r2SCAN-D4/SMD//B3LYP-D4 gives the aqueous cleavage of the Si-O bond of Si(OH)2F-OSiH3 (a cluster model of SiO2) by H3PO4 (no further explicit waters, etchant at 1 mol/L, associative path) (remark: this method missed its lab check) a Gibbs energy change ΔG for forming the prereaction complex from the separated reactants at 25 °C of 8.6 kJ/mol, an activation free energy from the separated reactants to the first transition state (Si–O bond formation) at 25 °C of 36.4 kJ/mol, a G(first intermediate, adduct) − G(separated reactants) at 25 °C of 30.0 kJ/mol, a free energy of the hydrogen-transfer transition state TS2 with respect to the isolated reactants at 25 °C of 52.2 kJ/mol, a G_rel of intermediate 2 (adduct, 25 °C, reference: reactants at infinite separation) of 53.0 kJ/mol and a ΔG(separated reactants → Si-O cleavage TS3) at 25 °C of 54.4 kJ/mol.

r2SCAN+rVV10//rev-vdW-DF2 predicts that the reaction Mo((CH3)3CN)2(N(CH3)2)2* + H* → Mo((CH3)3CN)2(N(CH3)2)* + HN(CH3)2* on Mo/Si-terminated tetragonal MoSi2(110) (remark: this method puts whole depositions too far uphill) has a surface reaction energy ΔE, each adsorbate in its own cell of -1.50 eV.

r2SCAN molecular dynamics gives one impact of a neutral 8 eV He atom on bare W(100) (incident along the normal, on a line that passes 1.29 Å from W at the top and 1.64 Å from W at the top, slab at 0 K, depths below the host's highest atom, negative above it) (remark: one trajectory, not a mean) a kinetic energy (KE) of the substrate atoms at a simulation time of 0.7 fs of 0.00 eV, a kinetic energy (KE) of the substrate atoms at a simulation time of 4 fs of 0.00 eV, a kinetic energy (KE) of the substrate atoms at a simulation time of 7.4 fs of 0.00 eV, a kinetic energy (KE) of the substrate atoms at a simulation time of 10.9 fs of 0.00 eV, a kinetic energy (KE) of the substrate atoms at a simulation time of 14.9 fs of 0.02 eV and a kinetic energy (KE) of the substrate atoms at a simulation time of 20.6 fs of 0.22 eV.

RPBE predicts that a P adatom on Ir(100) (remark: the same calculation in r2SCAN+rVV10 missed its lab check on barriers) has a ΔE_hop, easy direction of 1.144 eV.

ωB97M-V/C-PCM//B3LYP-D4 predicts that aqueous germanium–germanium bond oxidation in the GeH2(GeH3)–GeH3 cluster model of Ge with HO2⁻ as the oxidant (oxidation by a one-step mechanism, 1 mol dm⁻³ etchant, 4 explicit water molecules added) (remark: this method missed its lab check; the change with temperature is unreliable; probably too high, as this functional overestimates saddles with a long O-O bond; ωB97M-V's barriers for Ge and SiGe are far above those from measured etch rates) has a log10 of the pseudo-first-order Eyring rate constant per bond in s⁻¹ at 80 °C and 1 mol/L etchant of -5.3.

r2SCAN+rVV10 gives the band of the Al-O stretch of OH bonded to two Al and Hf (mixed with the motion of the slab's own bonds; antisymmetric Al-O stretch of OH bonded to two Al; the lower in wavenumber of 2 such; one mode per cell) at the reacting site before the step O-H* + (O)2HfCl2* → (O)3HfCl* + HCl (earlier: HfCl4 binds at O-H and loses Cl as HCl, then the grafted group loses Cl as HCl to another O-H) on surface-hydroxylated α-Al2O3(0001) with bridge-bonded OH at an areal density of 15.3 nm⁻² (slab model with a cell area of 1.4 nm²) (remark: such values missed their lab check in r2SCAN+rVV10; less sure, as it couples to atoms that were held) a harmonic frequency ω of 603 1/cm.

RPBE + harmonic transition-state theory on rescaled r2SCAN geometries and vibrations predicts that C hopping between interstitial positions in Ag (Fm-3m, No. 225) (p(CH4) = p(H2) = 1 bar, assuming a dilute solution and no compound formation) (remark: the same calculation in r2SCAN missed its lab check on diffusivities) has a common logarithm of the permeability coefficient in atoms per metre per second at 100 °C of -50.5, a common logarithm of the permeability coefficient in atoms per metre per second at 400 °C of -15.0 and a common logarithm of the permeability coefficient in atoms per metre per second at 800 °C of 1.6.

hybrid DFT (HSE06) predicts that an interfacial N dangling bond backed by three Ga, with F added, in HfO2/GaN(0001) (N-face GaN(000-1)/HfO2, interface no. 2, 1.2 Å on the GaN side) (remark: one site in one model; shallow levels aren't counted; a lower structure may be missing; the passivant also bonds to other atoms; the passivant doesn't stay bonded at the defect; the defect moves or rebonds away from this site; its depth differs with its charge) has a preferred charge state in the p-type limit (Fermi level at the GaN VBM) of 0.00 e and a most stable defect charge when the Fermi energy is at the bottom of the GaN conduction band of -2 e.

RPBE//rev-vdW-DF2 gives the SiN(CH3)2* + H* → HN(CH3)2* + Si* step on the Co/Si-terminated (110) facet of CoSi2 (remark: not checked against measurements) a surface reaction energy ΔE, each adsorbate in its own cell of 0.38 eV.

r2SCAN+rVV10 on rev-vdW-DF2 geometries gives an ordered monolayer of the carboxylic acid C12H24O3 (R-COOH → RCOO* + ½ H2, R = 11-hydroxyundecyl) on bare TiN(100) (3.74 molecules per nm², 1 per cell) (remark: this kind of calculation missed its lab check; such changes were mostly too negative) a change in work function after coating (Δφ) of 0.72 eV.

ωB97X-D3(BJ) predicts that the encounter complex in the gas-phase protolytic reaction of Rh(OH)2Cl with H2O yielding Rh(OH)3 and HCl (S = 0) has a Rh–Cl distance (bond broken in the reaction) of 2.23 angstrom, a Rh-Cl Mayer bond order (bond broken by the reaction) of 0.94, a H–O distance (bond broken in the reaction) of 0.97 angstrom, a H-O Mayer bond order (bond broken by the reaction) of 0.95, a Rh–O separation for the bond created by the reaction of 2.17 angstrom and a Mayer bond order of the Rh–O bond formed in the reaction of 0.40.

r2SCAN on HSE06 geometries predicts that a defect pair of a N substitutional on O and a Zr substitutional on Hf in baddeleyite-type HfO2 (charge 0, spin 1/2, on the O site with 3 Hf at a mean 2.08 Å, about C1 symmetry, nucleus: O with 3 Hf at 2.05 to 2.13 Å, 2.79 Å from the atom with the most spin) (remark: this charge is never the stable one; in a test radical the isotropic part was over 25% off the all-electron value) has a ¹⁷O A_iso of -8.95 MHz and an anisotropic part b of the ¹⁷O hyperfine interaction (A∥ = a_iso + 2b) of -5.46 MHz.

r2SCAN+rVV10 predicts that the etch step (*O)3SiF + HF(g) → (*O)2SiF2 + *OH (HF breaking the Si-O back bond; biaxially strained by +2%) on α-cristobalite SiO2(101) surface with 4.9 single silanols/nm² (lateral cell size: 1.70 nm²) has a pre-reaction highest occupied energy level of the slab with respect to vacuum of -8.14 eV, a slab LUMO energy vs. vacuum before the reaction step of -1.54 eV and a change Δp in the outward component of the cell's electric dipole moment from the starting surface to the activated complex of -0.05 e Å.

HSE06 on r2SCAN geometries gives an O atom (bonded to 2 In, 1 Ga and 1 Zn; to 1 In, 1 Ga and 1 Zn without the defect; 3.69 Å from the defect) at an O vacancy holding two H (charge 0; as two H on metals; the missing O was bonded to 1 In and 2 Ga; nearest metals Ga at 2.0 Å, Ga at 2.2 Å, In at 2.7 Å, In at 3.4 Å and In at 3.6 Å) in amorphous indium gallium zinc oxide with an atomic ratio of In:Ga:Zn = 3:1:1 (remark: such values missed their lab check; a learned potential made the glass) a ¹⁷O quadrupole coupling C_Q (eQV_zz/h) of 4.31 MHz.

B3LYP-D4/C-PCM gives the second transition state in the aqueous cleavage of the Si-O bond of Si(OSi(OH)3)F2-OSi(OH)3 (a cluster model of SiO2) by water (helped by H3PO4) (3 further explicit waters, etchant at 1 mol/L, associative path; at this point: H transfer) an interatomic distance r(Si-O) for the bond to the departing group of 1.706 angstrom and an unsigned wavenumber of the imaginary mode of 533 1/cm.

optB86b-vdW on r2SCAN geometries predicts that a Ga substitutional on C in WC (P-6m2, No. 187) (remark: not checked against measurements) has a dissolution energy of Ga with bulk Ga and diamond as reference states of 5.82 eV.

HSE06 on r2SCAN geometries predicts that an In atom (bonded to 5 O; 2.86 Å from the defect) at interstitial H (charge +1; as a hydroxyl; nearest metals Ga at 2.2 Å, Ga at 2.4 Å, Ga at 2.5 Å, In at 2.9 Å and Ga at 3.3 Å) in amorphous oxide of In and Ga in the atomic ratio 1:2 (remark: such values missed their lab check, which had only other elements; a learned potential made the glass) has a quadrupole coupling constant C_Q of ¹¹⁵In of 139 MHz.

DFT (r2SCAN) gives an O atom (bonded to 1 In and 3 Zn; 2.72 Å from the defect) at an O vacancy holding one H (charge -1; as H on metal; the missing O was bonded to 1 In and 3 Zn; nearest metals Zn at 1.7 Å, In at 1.8 Å, Zn at 2.2 Å, Zn at 2.5 Å and Zn at 3.5 Å) in amorphous indium gallium zinc oxide with an atomic ratio of In:Ga:Zn = 1:1:2 (remark: such values missed their lab check; a learned potential made the glass; it may ionize in a larger cell; metals trap two of the electrons, and in HSE06 such forms are almost never as stable as charge +1) a ¹⁷O quadrupole coupling C_Q (eQV_zz/h) of -1.62 MHz and a quadrupole asymmetry parameter η of 0.57.

r2SCAN+rVV10//rev-vdW-DF2 predicts that the reaction Ru(acac)3* → Ru(acac)2* + acac* on Ru(10-15) precovered with 10.6 B per nm² (1.69 nm² cell, acac: acetylacetonate) (remark: the same calculation in rev-vdW-DF2 missed its lab check on clean surfaces' barriers; the surface itself rearranges; the search may have missed a lower arrangement of the layer; DFT didn't follow the whole path) has a saddle-point energy with respect to the gaseous reactant of -2.93 eV.

r2SCAN+rVV10//rev-vdW-DF2 predicts that the elementary step SiHCl3* → SiHCl2* + Cl* on NiSi(111) (Ni/Si termination) precovered with 1.9 cyclopentadienyl (Cp) per nm² (periodic surface cell of 1.54 square nanometres) (remark: the same calculation in rev-vdW-DF2 missed its lab check on clean surfaces' barriers; the surface itself rearranges; the layer rearranges into a higher form than its reference, and a lower one may exist; a lower path, on which other bonds change too, may exist; the saddle is mainly another motion than the bond's breaking) has an activation energy (E_a) relative to the adsorbed reactant state of 0.99 eV, a reverse activation energy relative to the separately adsorbed products of 2.79 eV and a saddle-point energy with respect to the gaseous reactant of 0.51 eV.

r2SCAN on HSE06 geometries gives S on O's site in monoclinic ZrO2 (P21/c) (charge -1, spin 1/2, on the O site with 3 Zr at a mean 2.09 Å, about C1 symmetry, nucleus: S with 4 Zr at 2.39 to 3.07 Å and 2 O at 2.69 to 2.72 Å, part of the defect, 2.42 Å from the atom with the most spin) an e²Qq/h of ³³S of -7.10 MHz and a spin density integrated over the atom's Voronoi cell of 0.012 electrons.

optB88-vdW//rev-vdW-DF2 predicts that CH3 on Co/Si-terminated CoSi(100) at an EtCp precoverage of 1.9 per nm² (periodic surface cell of 1.56 square nanometres) (remark: the same calculation in rev-vdW-DF2 missed its lab check on clean surfaces; the clean surface's cell may differ in width) has a ΔE_ads relative to the clean surface (positive = weaker adsorption) of 0.03 eV.

r2SCAN+rVV10 gives a freestanding (011)-oriented monoclinic Hf0.5Zr0.5O2 (P21/c) thin film with a thickness of 8 cation layers (layered Hf/Zr ordering, 1 adsorbed NH3 per face, 38 Å² surface cell) (remark: not checked against measurements; sensitive to the arrangement of H; the k-mesh can miss a band edge) an electron affinity E_ea of the termination with the higher vacuum energy, using the bulk conduction band edge of 1.89 eV and a bulk-referenced electron affinity (lower-vacuum-level side) of 1.86 eV.

DD-RSH-CAM predicts that Cr on Al's site in InAl3As4 (P-43m) (an ordered alloy) (remark: this method missed its lab check on levels) has a PL band width W(300 K) for electron capture by the 0 state of 0.25 eV.